First-principles data

At the r²SCAN level, an In atom (with a share of the trapped electrons; neighbours O at 2.13, 2.15, 2.21, 2.40 and 2.43 Å; nearest metal In at 2.84 Å; 3.62 Å from the defect) at interstitial H (charge -1; as a hydroxyl; nearest metals Zn at 2.4 Å, Zn at 2.5 Å, In at 2.6 Å, Zn at 3.0 Å and Ga at 3.4 Å) in am-InGaZnO₄ (remark: such values missed their lab check, which had only other elements; a learned potential made the glass; metals trap two of the electrons, and in HSE06 such forms are almost never as stable as charge +1) shows a ¹¹⁵In quadrupolar coupling constant C_Q of 188 MHz and an asymmetry parameter η of the electric field gradient tensor of 0.53.

According to HSE06 on r2SCAN geometries, an In atom (bonded to 5 O; 3.33 Å from the defect) at an O vacancy (charge +2; the missing O was bonded to 1 In, 1 Ga and 2 Zn; nearest metals Zn at 2.0 Å, Zn at 2.3 Å, In at 2.6 Å, Ga at 2.6 Å and In at 3.3 Å) in amorphous indium gallium zinc oxide with an atomic ratio of In:Ga:Zn = 3:1:2 (remark: such values missed their lab check, which had only other elements; a learned potential made the glass) has a ¹¹⁵In quadrupolar coupling constant C_Q of 264 MHz.

According to r2SCAN with semicore states, an In atom (bonded to 6 O at 2.09 to 2.37 Å) in amorphous In-Ga-Zn oxide (In:Ga:Zn = 2:3:1) (defect-free, quenched sample 1) (remark: such values missed their lab check, which had only other elements; a learned potential made the glass) has a ¹¹⁵In quadrupolar coupling constant C_Q of 218 MHz.

According to LAK on r2SCAN geometries, an In atom (bonded to 6 O; 3.53 Å from the defect) at an O vacancy (charge +2; the missing O was bonded to 3 In; nearest metals In at 1.9 Å, In at 2.2 Å, In at 2.6 Å, In at 3.5 Å and In at 3.7 Å) in amorphous indium gallium zinc oxide with an atomic ratio of In:Ga:Zn = 10:1:1 (remark: such values missed their lab check, which had only other elements; a learned potential made the glass; the structure isn't a minimum in HSE06; includes a lasting rearrangement of the glass) has a ¹¹⁵In quadrupolar coupling constant C_Q of -204 MHz.

At the r²SCAN level, an In atom (bonded to 5 O at 2.02 to 2.52 Å) in amorphous indium gallium zinc oxide with an atomic ratio of In:Ga:Zn = 2:1:1 (no defects, quench #2) (remark: such values missed their lab check, which had only other elements; a learned potential made the glass) shows a ¹¹⁵In quadrupolar coupling constant C_Q of -228 MHz and an asymmetry parameter η of the electric field gradient tensor of 0.41.

According to LAK on r2SCAN geometries, an In atom (bonded to 5 O and 1 H; to 6 O without the defect; 2.34 Å from the defect) at an O vacancy holding two H (charge +2; as one H on metal and a hydroxyl; the missing O was bonded to 4 In; nearest metals In at 1.9 Å, In at 2.2 Å, In at 2.3 Å, In at 2.5 Å and In at 3.7 Å) in am-In₂O₃ (remark: such values missed their lab check, which had only other elements; a learned potential made the glass) has a ¹¹⁵In quadrupolar coupling constant C_Q of 279 MHz.

At the r²SCAN level, an In atom (bonded to 6 O; to 5 O without the defect; 2.79 Å from the defect) at interstitial H (charge +1; as a hydroxyl; nearest metals In at 2.5 Å, Zn at 2.6 Å, In at 2.8 Å, In at 2.8 Å and Zn at 2.8 Å) in amorphous indium gallium zinc oxide with an atomic ratio of In:Ga:Zn = 3:1:1 (remark: such values missed their lab check, which had only other elements; a learned potential made the glass; includes a lasting rearrangement of the glass; the sign means little, as η is near 1) shows a ¹¹⁵In quadrupolar coupling constant C_Q of -106 MHz and an asymmetry parameter η of the electric field gradient tensor of 0.90.

At the r²SCAN level, an In atom (bonded to 5 O; 3.83 Å from the defect) at an O vacancy holding one H (charge +1; as H on metal; the missing O was bonded to 1 In, 1 Ga and 1 Zn; nearest metals Ga at 1.8 Å, In at 2.1 Å, Zn at 2.4 Å, In at 3.2 Å and Zn at 3.3 Å) in amorphous indium gallium zinc oxide with an atomic ratio of In:Ga:Zn = 4:2:3 (remark: such values missed their lab check, which had only other elements; a learned potential made the glass) shows a ¹¹⁵In quadrupolar coupling constant C_Q of 212 MHz and an asymmetry parameter η of the electric field gradient tensor of 0.77.

At the r²SCAN level, an In atom (bonded to 5 O; 2.97 Å from the defect) at interstitial H (charge -1; as H on metal; nearest metals Zn at 1.6 Å, Zn at 1.7 Å, In at 3.0 Å, Zn at 3.3 Å and In at 3.4 Å) in amorphous oxide of In and Zn in the atomic ratio 2:1 (remark: such values missed their lab check, which had only other elements; a learned potential made the glass; usually not the lowest form at this charge) shows a ¹¹⁵In quadrupolar coupling constant C_Q of -234 MHz and an asymmetry parameter η of the electric field gradient tensor of 0.10.

At the HSE06 on r2SCAN geometries level, an In atom (bonded to 5 O and 1 H; to 6 O without the defect; 2.14 Å from the defect) at an O vacancy holding one H (charge +1; as H on metal; the missing O was bonded to 3 In and 1 Zn; nearest metals Zn at 2.0 Å, In at 2.2 Å, In at 2.2 Å, In at 2.7 Å and Zn at 3.3 Å) in amorphous In-Zn oxide (In:Zn = 1:1) (remark: such values missed their lab check, which had only other elements; a learned potential made the glass) shows a ¹¹⁵In quadrupolar coupling constant C_Q of -102 MHz.

According to LAK on r2SCAN geometries, an In atom (bonded to 5 O at 2.08 to 2.32 Å) in amorphous indium gallium zinc oxide with an atomic ratio of In:Ga:Zn = 3:2:1 (no defects, quench #1) (remark: such values missed their lab check, which had only other elements; a learned potential made the glass) has a ¹¹⁵In quadrupolar coupling constant C_Q of -288 MHz.

At the r2SCAN with semicore states level, an In atom (bonded to 6 O at 2.09 to 2.47 Å) in amorphous indium gallium zinc oxide with an atomic ratio of In:Ga:Zn = 2:1:3 (no defects, quench #2) (remark: such values missed their lab check, which had only other elements; a learned potential made the glass; the sign means little, as η is near 1) shows a ¹¹⁵In quadrupolar coupling constant C_Q of -245 MHz.